crystal & space group & system & theory & remark & result & experimental value \\
\hline
MgRh5Zn4 & P4/mmm & (110) surface, 4.2 Å film & HISS & - & computed band-gap energy 0.00 eV & - \\
NbIr2Cu & I4/mmm & - & r2SCAN & - & bulk elastic modulus 274 GPa & - \\
La$_4$BBrCl$_4$ & C2/m & - & PET-MAD-S 1.6 (machine-learned potential) & without LO-TO splitting & top zone-centre optical mode 386 1/cm & - \\
SnGe2 & I41/amd & - & r2SCAN & - & mean density of states in a window of roughly ±0.4 eV centred on E$_F$ 0.060 states/eV per atom & - \\
TaIrAl & P-62m & neutral Ir-on-Al antisite, 27-atom cell & HSE06 & - & mean density of states in a window of roughly ±0.4 eV centred on E$_F$ 0.279 states/eV per atom & - \\
Sc7TiMo2Al6 & C2 & - & HSE06 & - & formation energy -0.42 eV atom⁻¹ & - \\
Al2NP & R3m & (11-20) surface, 8.7 Å film & HSE06 & - & E$_{vac}$ − E$_{CBM}$ 3.92 eV & - \\
(110)-oriented half-Heusler PtYbSb surface & - & 9.2 Å thick & r2SCAN & - & WF 3.59 eV & - \\
MoTiC & I4$_1$md & W substitutional on Mo, 1/10 substitution & PBEsol & - & substitution energy E$_{sub}$ 0.09 eV & - \\
Cd8SeTe7 & Pmm2 & - & PBEsol & - & conduction-band effective mass 0.05 m_0 & - \\
ZrSe2 & P63/mmc & neutral Zr vacancy (site 1 of 2), 36-atom cell & r2SCAN+D3(BJ) & - & mean radial displacement of the defect's first coordination shell (positive outward) -0.264 Å; max. displacement of host atoms 0.949 Å & - \\
TaNb4VC3 & P3m1 & - & HSE06 & - & mean density of states in a window of roughly ±0.4 eV centred on E$_F$ 0.279 states/eV per atom & - \\
ordered SnSe$_{1.5}$Te$_{0.5}$ & Pmn2$_1$ & ultrathin sheet, 2 monolayers & HSE12s & - & computed band-gap energy 0.48 eV & - \\
VTaRu$_2$O$_8$ & Imm2 & - & PBEsol & - & crystallographic density D$_x$ 7.465 g/cm^3; avg. NN distance r$_{NN}$ 1.922 Å; unit-cell parameter a 6.621 Å; unit-cell parameter b 6.670 Å; unit cell dimension c 5.661 Å; average distance from Ru to its 6 nearest neighbors 1.981 Å & - \\
Sn$_4$AuCo$_2$ & R$\bar{3}$m & Cu substitutional on Co, 1/8 substitution & HSE06 & doubtful: it includes the strain energy of another functional's geometry & substitution energy E$_{sub}$ -0.55 eV & - \\
Pb3SSeTe & C2/m, #12 & - & HSE06 & - & computed largest energy gap near the Fermi level 0.781 eV; computed ε(lowest unoccupied) − ε(highest occupied) 0.781 eV & - \\
L10 RhV & - & Ru substitutional on vanadium, 1/16 substitution & TM & doubtful: it includes the strain energy of another functional's geometry & substitution energy E$_{sub}$ 0.17 eV & - \\
GaIn$_5$Se$_3$S$_3$ & Cm & ultrathin sheet, layer number N = 1 & rVV10 & - & E$_{vac}$ − E$_{CBM}$ 4.86 eV & - \\
sulvanite Cu3NbTe4 & P-43m & Zr substituting for Nb, 1 in 4 & HSE06 & - & computed largest energy gap near the Fermi level 1.536 eV; computed ε(lowest unoccupied) − ε(highest occupied) 0.000 eV & - \\
Cu$_3$AsS$_4$ & I$\bar{4}$2m & - & HLE17 & - & mean density of states in a window of roughly ±0.4 eV centred on E$_F$ 0.192 states/eV per atom & - \\
Ga$_5$Cu$_2$Ba & Immm & - & HSE03 & - & mean density of states in a window of roughly ±0.4 eV centred on E$_F$ 0.281 states/eV per atom & - \\
La2Mn5B4 & Fmmm & - & r2SCAN & - & mean atomic volume 13.7 Å3/atom & - \\
chalcopyrite AlCuTe$_2$ & - & Ni substitutional on Al, x_Ni = 10% & PBEsol & doubtful: the moment doesn't fit the electron count, so bands are partly filled on this k-mesh & computed largest energy gap near the Fermi level 0.889 eV; computed ε(lowest unoccupied) − ε(highest occupied) 0.000 eV & undoped AlCuTe2 (chalcopyrite, I-42d): band gap = 2.06 eV (300 K) \\
(001)-oriented Pt$_5$Rh$_2$Mo$_2$ surface & C2/m & 15.6 Å thick & r2SCAN & - & γ$_{surf}$ 2.97 J m-2 & - \\